First-principles data

We ran HSE06 on Sc$_2$Rh$_4$Cu$_2$B [#139] and found that its ΔE$_f$ is -0.86 eV atom⁻¹.

When Na$_2$SrOsO$_6$ [#225] is calculated with WC (remark: doubtful: it includes the strain energy of another functional's geometry), the ΔE$_f$ is -1.66 eV atom⁻¹.

We ran SG4 on In$_4$NPAs$_2$ [#82] and found that its ΔE$_f$ is -0.03 eV atom⁻¹.

When CsY2TlSe4 [P-6m2] is calculated with rVV10+SOC, the ΔE$_f$ is -1.58 eV atom⁻¹.

When BaHf2As2 [I4/mmm] is calculated with PBEsol, the ΔE$_f$ is -0.85 eV atom⁻¹.

We ran optPBE-vdW on Sc$_2$RhZn [#225] and found that its ΔE$_f$ is -0.69 eV atom⁻¹.

We ran r2SCAN on Cu$_2$ZnSiS$_2$Se$_2$ [#42] and found that its ΔE$_f$ is -0.58 eV atom⁻¹.

We ran rMS-RPBEl on MoPt$_3$ [#139] and found that its ΔE$_f$ is -0.32 eV atom⁻¹.

When Ti3NiCu8 [P-3m1] is calculated with LDA (remark: doubtful: it includes the strain energy of another functional's geometry), the ΔE$_f$ is 0.01 eV atom⁻¹.

We ran SOGGA11 on V$_2$AgCu [#99] and found that its ΔE$_f$ is 0.19 eV atom⁻¹.

When TaAu$_5$ [#12] is calculated with LDA, the ΔE$_f$ is -0.01 eV atom⁻¹.

When V$_4$C$_3$ [#12] is calculated with r2SCAN-L, the ΔE$_f$ is -0.55 eV atom⁻¹.

We ran r2SCAN on TiV$_3$Ru$_4$ [#123] (remark: doubtful: the cells may be in different spin or electronic states, so their differences needn't come from the stated change) and found that its ΔE$_f$ is -0.41 eV atom⁻¹.

When SiC2N4 [Pn-3m] is calculated with PET-MAD-S 1.6 (machine-learned potential), the ΔE$_f$ is -0.27 eV atom⁻¹.

We ran PBEsol on CaCu$_4$As$_2$ [#166] and found that its ΔE$_f$ is -0.36 eV atom⁻¹.

We ran r2SCAN-L on Pb$_4$Be$_2$S$_3$Se$_3$ [#12] (remark: doubtful: it includes the strain energy of another functional's geometry) and found that its ΔE$_f$ is -0.61 eV atom⁻¹.

When Ag4Au2TaNbSe4S4 [Pmm2] is calculated with PBEsol, the ΔE$_f$ is -0.40 eV atom⁻¹.

When ZnCdAt$_4$ [#17] is calculated with r2SCAN+D3(BJ)-ATM (remark: doubtful: it includes the strain energy of another functional's geometry), the ΔE$_f$ is -0.77 eV atom⁻¹.

When MgCd$_3$Hg$_2$Te$_6$ [#156] is calculated with r2SCAN, the ΔE$_f$ is -0.52 eV atom⁻¹.

When MgAuPdZn [#216] is calculated with r2SCAN, the ΔE$_f$ is -0.54 eV atom⁻¹.

When Ru$_2$AuGa$_4$ [#139] is calculated with AM05, the ΔE$_f$ is -0.18 eV atom⁻¹.

We ran HSE06 on AgRhS$_2$ [#166] and found that its ΔE$_f$ is -0.57 eV atom⁻¹.

We ran HSE06 on NaPSe$_3$ [#12] and found that its ΔE$_f$ is -0.50 eV atom⁻¹.

When Sn$_2$Se$_2$S [#6] is calculated with LDA, the ΔE$_f$ is -0.39 eV atom⁻¹.

We ran PBEsol on AuInAg$_2$ [#123] and found that its ΔE$_f$ is -0.03 eV atom⁻¹.

When In$_7$NP$_6$ [#119] is calculated with PBEsol, the ΔE$_f$ is -0.12 eV atom⁻¹.

When Ba$_2$Ca$_2$Ag$_4$As$_3$P [#8] is calculated with PET-MAD-S 1.6 (machine-learned potential), the ΔE$_f$ is -0.91 eV atom⁻¹.

When Sc$_6$SbAs$_2$Se$_3$ [#12] is calculated with PBEsol, the ΔE$_f$ is -1.50 eV atom⁻¹.

We ran OFR2 on Zn3SnSeTe3 [P4/mmm] and found that its ΔE$_f$ is -0.23 eV atom⁻¹.

We ran r2SCAN+SOC on BaMgSeS [#25] and found that its ΔE$_f$ is -1.96 eV atom⁻¹.

We ran r2SCAN on AlBiO$_4$ [#152] and found that its ΔE$_f$ is -1.63 eV atom⁻¹.

We ran r2SCAN+D3(BJ) on InGa$_2$PAs$_2$ [#156] (remark: doubtful: it includes the strain energy of another functional's geometry) and found that its ΔE$_f$ is -0.39 eV atom⁻¹.